Simulation summary

HgMg4Se4Te (Imm2) | PBEsol (remark: doubtful) | harmonic mean of the directional hole effective masses 0.413 mₑ
SnSi5C6 (C222) | r2SCAN | harmonic mean of the directional hole effective masses 0.501 mₑ | Voigt–Reuss–Hill shear modulus 175.3 GPa | Young's modulus (Voigt–Reuss–Hill average) 411.1 GPa | Poisson's ratio (Hill) 0.173 | hardness (Vickers, empirical estimate) 26.47 GPa
MgBeGe2Sb4 (I-4) | r2SCAN | harmonic mean of the directional hole effective masses 0.131 mₑ
BaAg2SeTe (P3m1) | PBEsol | harmonic mean of the directional hole effective masses 0.182 mₑ
MgCd4SeS4 (I-4) | PBEsol+D3(BJ) | harmonic mean of the directional hole effective masses 0.384 mₑ
CsNO2 (Imm2) | PBEsol (remark: doubtful) | harmonic mean of the directional hole effective masses 2.623 mₑ
TeAsBr (P63mc) | TASK | harmonic mean of the directional hole effective masses 0.736 mₑ
LuRhH6 (R-3m) | LDA | harmonic mean of the directional hole effective masses 0.179 mₑ | Voigt–Reuss–Hill shear modulus 53.85 GPa | Young's modulus (Voigt–Reuss–Hill average) 136.2 GPa | second-order elastic constant C11 191.0 GPa | second-order elastic constant C12 53.69 GPa
AgAsN2 (I-42d) | HSE06 (remark: doubtful) | harmonic mean of the directional hole effective masses 1.283 mₑ
Cs2K2OI2 (I4/mmm) | SCAN | harmonic mean of the directional hole effective masses 3.046 mₑ
ordered Mg0.75Cd0.25At2 (I-42m) | rVV10 (remark: doubtful) | harmonic mean of the directional hole effective masses 0.562 mₑ
Sc2CF2 (R-3m) | mTASK (remark: doubtful) | harmonic mean of the directional hole effective masses 1.142 mₑ